Calculated properties

Crystal	Space group	Functional	Electronic permittivity by r2SCAN
As₄S₄	I4̄2m, no. 121	r2SCAN	5.44
Pb₂GeS₄	P2₁, no. 4	r2SCAN	7.77
scandium aluminum oxide ScAlO₃	R3m, no. 160	r2SCAN	3.75
Zn₂PI	I4̄2d, no. 122	r2SCAN	6.53